First-principles data

Compound; System; Theory; Remark; Result
m-ZrO2 (111) slab in vacuum (P21/c, 5 cation layers); biaxially strained by +1.5%, no adsorbates; r²SCAN+rVV10; not checked against measurements; "eff. coordination no., cation layer 1 from the surface, avg. of both faces 5.4; eff. coordination no., cation layer 2 from the surface, avg. of both faces 6.7; eff. coordination no., cation layer 3 from the surface, avg. of both faces 6.7"
a free-standing (211) film of 5 cation layers cut from antipolar orthorhombic (Pbca) Hf0.5Zr0.5O2; indexed on a 10.0 × 5.2 × 5.1 Å cell, Hf and Zr in alternate planes, bare; r²SCAN+rVV10; not checked against measurements; "effective coordination number (ECN) in cation layer 1, counting from the face with higher E_vac 5.7; effective coordination number (ECN) in cation layer 2, counting from the face with higher E_vac 6.8; effective coordination number (ECN) in cation layer 3, counting from the face with higher E_vac 6.8; effective coordination number (ECN) in cation layer 4, counting from the face with higher E_vac 6.8; effective coordination number (ECN) in cation layer 5, counting from the face with higher E_vac 5.7"
a free-standing (010) film of 6 cation layers cut from monoclinic (P21/c) HfO2; at -1.5% biaxial strain, bare; r²SCAN+rVV10; not checked against measurements; "eff. coordination no., cation layer 1 from the surface, avg. of both faces 5.3; eff. coordination no., cation layer 2 from the surface, avg. of both faces 6.5; eff. coordination no., cation layer 3 from the surface, avg. of both faces 6.6"
(-201)-cut slab of θ-Al2O3 (C2/m) with 4 cationic layers and vacuum on both sides; pristine surface, indexed using lattice parameters 11.8, 2.9 and 5.6 Å; r²SCAN+rVV10; "not checked against measurements; the film left that phase as it relaxed, and what it became depends on the search"; "eff. coordination no., cation layer 1 from the surface, avg. of both faces 4.5; eff. coordination no., cation layer 2 from the surface, avg. of both faces 4.6"
free-standing α-Ga2O3(10-10) thin film (corundum, R-3c, 6 cation layers); pristine surface, indexed using lattice parameters 5.0, 5.0 and 13.4 Å; r²SCAN+rVV10; not checked against measurements; "eff. coordination no., cation layer 1 from the surface, avg. of both faces 3.8; eff. coordination no., cation layer 2 from the surface, avg. of both faces 5.4; eff. coordination no., cation layer 3 from the surface, avg. of both faces 5.3"